Within DFT (r2SCAN), an O atom (bonded to 2 In, 1 Ga and 1 Zn; 2.67 Å from the defect) at an O vacancy holding two H (charge +2; as one H on metal and a hydroxyl; the missing O was bonded to 2 In, 1 Ga and 1 Zn; nearest metals In at 1.6 Å, Ga at 2.4 Å, In at 2.5 Å, Zn at 2.8 Å and In at 3.7 Å) in amorphous multicomponent oxide with In, Ga and Zn cations in a mole ratio of 4:1:1 (remark: such values missed their lab check; a learned potential made the glass) is found to have a ¹⁷O quadrupole coupling C_Q (eQV_zz/h) of 2.72 MHz and an EFG asymmetry parameter η of 0.75. An O atom (bonded to 1 In, 1 Ga and 2 Zn; 3.16 Å from the defect) at an O vacancy holding one H (charge +1; as H on metal; the missing O was bonded to 1 In and 2 Zn; nearest metals Zn at 2.0 Å, In at 2.1 Å, Zn at 2.3 Å, Ga at 2.8 Å and Ga at 3.0 Å) in amorphous InGaZnO4 was studied in HSE06 on r²SCAN geometries (remark: such values missed their lab check; a learned potential made the glass), where its ¹⁷O quadrupole coupling C_Q (eQV_zz/h) equals -2.54 MHz. Within LAK on r²SCAN geometries, an O atom (bonded to 3 In and 1 Zn; 3.23 Å from the defect) at interstitial H (charge +1; as a hydroxyl; nearest metals Zn at 2.3 Å, In at 2.6 Å, In at 2.6 Å, Zn at 2.6 Å and In at 2.9 Å) in amorphous In-Zn oxide (In:Zn = 2:1) (remark: such values missed their lab check; a learned potential made the glass) is found to have a ¹⁷O quadrupole coupling C_Q (eQV_zz/h) of -1.29 MHz. An O atom (bonded to 1 In, 2 Ga and 1 Zn; 3.09 Å from the defect) at interstitial H (charge +1; as a hydroxyl; nearest metals Zn at 2.3 Å, Zn at 2.3 Å, In at 2.6 Å, Ga at 2.8 Å and In at 3.0 Å) in amorphous multicomponent oxide with In, Ga and Zn cations in a mole ratio of 2:1:1 was studied in DFT (r2SCAN) (remark: such values missed their lab check; a learned potential made the glass), where its ¹⁷O quadrupole coupling C_Q (eQV_zz/h) equals -3.30 MHz and its EFG asymmetry parameter η equals 0.63. Within DFT (r2SCAN), an O atom (bonded to 3 In and 1 Ga; 3.72 Å from the defect) at an O vacancy holding two H (charge +2; as one H on metal and a hydroxyl; the missing O was bonded to 2 Ga and 1 Zn; nearest metals Ga at 1.7 Å, Zn at 1.9 Å, Ga at 2.5 Å, Ga at 3.1 Å and In at 3.5 Å) in amorphous In-Ga-Zn oxide (In:Ga:Zn = 1:3:2) (remark: such values missed their lab check; a learned potential made the glass; the sign means little, as η is near 1) is found to have a ¹⁷O quadrupole coupling C_Q (eQV_zz/h) of 2.65 MHz and an EFG asymmetry parameter η of 0.93. An O atom (bonded to 3 In and 1 Ga at 1.94 to 2.46 Å) in amorphous multicomponent oxide with In, Ga and Zn cations in a mole ratio of 1:2:1 (defect-free, quenched sample 4) was studied in DFT (r2SCAN) (remark: such values missed their lab check; a learned potential made the glass), where its ¹⁷O quadrupole coupling C_Q (eQV_zz/h) equals 2.64 MHz and its EFG asymmetry parameter η equals 0.63. Within LAK on r²SCAN geometries, an O atom (bonded to 4 Ga; 3.24 Å from the defect) at an O vacancy (charge +2; the missing O was bonded to 3 Ga; nearest metals Ga at 2.4 Å, Ga at 2.5 Å, Ga at 2.6 Å, Ga at 3.5 Å and Ga at 3.5 Å) in amorphous Ga2O3 (remark: such values missed their lab check; a learned potential made the glass; includes a lasting rearrangement of the glass) is found to have a ¹⁷O quadrupole coupling C_Q (eQV_zz/h) of -0.79 MHz. An O atom (bonded to 3 In; 3.78 Å from the defect) at an O vacancy holding one H (charge -1; as H on metal; the missing O was bonded to 4 In; nearest metals In at 2.2 Å, In at 2.2 Å, In at 2.2 Å, In at 2.3 Å and In at 3.6 Å) in amorphous multicomponent oxide with In, Ga and Zn cations in a mole ratio of 10:1:1 was studied in HSE06 on r²SCAN geometries (remark: such values missed their lab check; a learned potential made the glass; it may ionize in a larger cell; metals trap two of the electrons, and in HSE06 such forms are almost never as stable as charge +1), where its ¹⁷O quadrupole coupling C_Q (eQV_zz/h) equals 4.54 MHz. Within DFT (r2SCAN), an O atom (bonded to 1 In and 2 Ga at 1.88 to 2.12 Å) in amorphous multicomponent oxide with In, Ga and Zn cations in a mole ratio of 2:2:1 (defect-free, quenched sample 7) (remark: such values missed their lab check; a learned potential made the glass) is found to have a ¹⁷O quadrupole coupling C_Q (eQV_zz/h) of 5.27 MHz and an EFG asymmetry parameter η of 0.16. An O atom (bonded to 3 In and 1 Zn; 2.61 Å from the defect) at an O vacancy (charge +2; the missing O was bonded to 2 In and 2 Zn; nearest metals Zn at 2.3 Å, In at 2.5 Å, In at 2.7 Å, Zn at 3.1 Å and Zn at 3.2 Å) in amorphous InZnO_x (In/Zn = 1/1) was studied in LAK on r²SCAN geometries (remark: such values missed their lab check; a learned potential made the glass), where its ¹⁷O quadrupole coupling C_Q (eQV_zz/h) equals 2.24 MHz. An O atom (bonded to 1 In, 1 Ga and 1 Zn at 1.83 to 2.12 Å) in amorphous multicomponent oxide with In, Ga and Zn cations in a mole ratio of 1:1:2 (defect-free, quenched sample 5) was studied in r²SCAN with semicore states (remark: such values missed their lab check; a learned potential made the glass), where its ¹⁷O quadrupole coupling C_Q (eQV_zz/h) equals 5.65 MHz. An O atom (bonded to 2 Ga and 1 Zn; 3.66 Å from the defect) at an O vacancy holding one H (charge -1; as H on metal; the missing O was bonded to 3 Ga; nearest metals Ga at 1.6 Å, Ga at 1.8 Å, Ga at 2.1 Å, Ga at 3.4 Å and Ga at 3.4 Å) in amorphous GaZnO_x (Ga/Zn = 5/1) was studied in HSE06 on r²SCAN geometries (remark: such values missed their lab check; a learned potential made the glass; metals trap two of the electrons, and in HSE06 such forms are almost never as stable as charge +1), where its ¹⁷O quadrupole coupling C_Q (eQV_zz/h) equals 5.41 MHz. Within HSE06 on r²SCAN geometries, an O atom (bonded to 2 In and 1 Zn; 2.58 Å from the defect) at interstitial H (charge +1; as a hydroxyl; nearest metals In at 2.6 Å, Ga at 2.6 Å, In at 2.8 Å, In at 3.1 Å and In at 3.1 Å) in amorphous multicomponent oxide with In, Ga and Zn cations in a mole ratio of 3:2:1 (remark: such values missed their lab check; a learned potential made the glass; includes a lasting rearrangement of the glass) is found to have a ¹⁷O quadrupole coupling C_Q (eQV_zz/h) of 5.91 MHz. Within LAK on r²SCAN geometries, an O atom (bonded to 2 In and 1 Ga; 3.92 Å from the defect) at interstitial H (charge -1; as H on metal; nearest metals Ga at 1.6 Å, In at 1.9 Å, Ga at 2.7 Å, In at 2.9 Å and Ga at 3.0 Å) in amorphous InGaO_x (In/Ga = 1/1) (remark: such values missed their lab check; a learned potential made the glass; usually not the lowest form at this charge) is found to have a ¹⁷O quadrupole coupling C_Q (eQV_zz/h) of 2.78 MHz. An O atom (bonded to 1 In and 2 Ga; 3.51 Å from the defect) at interstitial H (charge +1; as a hydroxyl; nearest metals Ga at 2.5 Å, In at 2.7 Å, Ga at 2.9 Å, Ga at 3.2 Å and In at 3.2 Å) in amorphous In-Ga oxide (In:Ga = 3:1) was studied in LAK on r²SCAN geometries (remark: such values missed their lab check; a learned potential made the glass), where its ¹⁷O quadrupole coupling C_Q (eQV_zz/h) equals 4.63 MHz. An O atom (bonded to 3 Zn; 3.20 Å from the defect) at an O vacancy holding one H (charge -1; as H on metal; the missing O was bonded to 2 Ga and 2 Zn; nearest metals Ga at 1.5 Å, Ga at 1.6 Å, Zn at 1.9 Å, Zn at 2.4 Å and Zn at 2.9 Å) in amorphous GaZnO_x (Ga/Zn = 1/1) was studied in LAK on r²SCAN geometries (remark: such values missed their lab check; a learned potential made the glass; metals trap two of the electrons, and in HSE06 such forms are almost never as stable as charge +1), where its ¹⁷O quadrupole coupling C_Q (eQV_zz/h) equals 3.81 MHz. An O atom (bonded to 1 Ga and 2 Zn; 3.65 Å from the defect) at interstitial H (charge -1; as a hydroxyl; nearest metals Ga at 2.4 Å, Ga at 2.4 Å, Ga at 2.5 Å, Ga at 2.5 Å and Ga at 2.6 Å) in amorphous GaZnO_x (Ga/Zn = 2/1) was studied in LAK on r²SCAN geometries (remark: such values missed their lab check; a learned potential made the glass; metals trap two of the electrons, and in HSE06 such forms are almost never as stable as charge +1), where its ¹⁷O quadrupole coupling C_Q (eQV_zz/h) equals 5.00 MHz. Within r²SCAN with semicore states, an O atom (bonded to 1 In, 1 Ga and 2 Zn at 1.87 to 2.17 Å) in amorphous multicomponent oxide with In, Ga and Zn cations in a mole ratio of 1:4:1 (defect-free, quenched sample 2) (remark: such values missed their lab check; a learned potential made the glass) is found to have a ¹⁷O quadrupole coupling C_Q (eQV_zz/h) of -3.54 MHz. Within LAK on r²SCAN geometries, an O atom (bonded to 2 Ga and 1 Zn; 3.65 Å from the defect) at an O vacancy holding one H (charge +1; as H on metal; the missing O was bonded to 1 In, 1 Ga and 1 Zn; nearest metals Ga at 1.8 Å, Zn at 1.9 Å, In at 2.2 Å, In at 3.5 Å and Ga at 3.5 Å) in amorphous multicomponent oxide with In, Ga and Zn cations in a mole ratio of 2:1:2 (remark: such values missed their lab check; a learned potential made the glass) is found to have a ¹⁷O quadrupole coupling C_Q (eQV_zz/h) of 4.13 MHz. Within HSE06 on r²SCAN geometries, an O atom (bonded to 3 In and 1 Zn; 3.94 Å from the defect) at interstitial H (charge +1; as a hydroxyl; nearest metals Zn at 2.4 Å, Zn at 2.4 Å, Zn at 2.6 Å, Zn at 2.7 Å and Zn at 2.7 Å) in amorphous InZnO_x (In/Zn = 1/5) (remark: such values missed their lab check; a learned potential made the glass) is found to have a ¹⁷O quadrupole coupling C_Q (eQV_zz/h) of 3.44 MHz. Within HSE06 on r²SCAN geometries, an O atom (bonded to 4 In; 2.35 Å from the defect) at interstitial H (charge -1; as H on metal; nearest metals In at 1.8 Å, In at 2.0 Å, In at 2.8 Å, In at 3.0 Å and In at 3.4 Å) in amorphous multicomponent oxide with In, Ga and Zn cations in a mole ratio of 3:1:2 (remark: such values missed their lab check; a learned potential made the glass; usually not the lowest form at this charge; includes a lasting rearrangement of the glass) is found to have a ¹⁷O quadrupole coupling C_Q (eQV_zz/h) of 0.19 MHz. Within DFT (r2SCAN), an O atom (bonded to 2 In, 1 Ga and 1 Zn; 2.98 Å from the defect) at an O vacancy (charge 0; the missing O was bonded to 1 In, 2 Ga and 1 Zn; nearest metals Ga at 1.6 Å, Ga at 1.7 Å, Zn at 1.8 Å, In at 2.8 Å and Ga at 3.2 Å) in amorphous multicomponent oxide with In, Ga and Zn cations in a mole ratio of 1:3:6 (remark: such values missed their lab check; a learned potential made the glass) is found to have a ¹⁷O quadrupole coupling C_Q (eQV_zz/h) of -2.62 MHz and an EFG asymmetry parameter η of 0.64. Within HSE06 on r²SCAN geometries, an O atom (bonded to 1 Ga and 3 Zn at 1.87 to 2.16 Å) in amorphous multicomponent oxide with In, Ga and Zn cations in a mole ratio of 1:1:4 (defect-free, quenched sample 3) (remark: such values missed their lab check; a learned potential made the glass; the sign means little, as η is near 1) is found to have a ¹⁷O quadrupole coupling C_Q (eQV_zz/h) of -2.54 MHz. Within DFT (r2SCAN), an O atom (bonded to 4 In; 3.81 Å from the defect) at interstitial H (charge -1; as H on metal; nearest metals Zn at 1.6 Å, Zn at 1.9 Å, In at 2.9 Å, Zn at 3.0 Å and Zn at 3.0 Å) in amorphous InZnO_x (In/Zn = 1/3) (remark: such values missed their lab check; a learned potential made the glass; usually not the lowest form at this charge) is found to have a ¹⁷O quadrupole coupling C_Q (eQV_zz/h) of -1.85 MHz and an EFG asymmetry parameter η of 0.38. An O atom (bonded to 2 In and 1 Ga at 1.81 to 2.13 Å) in amorphous InGaO_x (In/Ga = 2/1) (defect-free, quenched sample 1) was studied in LAK on r²SCAN geometries (remark: such values missed their lab check; a learned potential made the glass), where its ¹⁷O quadrupole coupling C_Q (eQV_zz/h) equals 5.57 MHz. An O atom (bonded to 2 In and 2 Zn; 3.46 Å from the defect) at interstitial H (charge +1; as a hydroxyl; nearest metals Zn at 2.4 Å, Zn at 2.4 Å, In at 2.7 Å, In at 2.8 Å and In at 2.8 Å) in amorphous multicomponent oxide with In, Ga and Zn cations in a mole ratio of 2:1:3 was studied in DFT (r2SCAN) (remark: such values missed their lab check; a learned potential made the glass), where its ¹⁷O quadrupole coupling C_Q (eQV_zz/h) equals -1.40 MHz and its EFG asymmetry parameter η equals 0.86.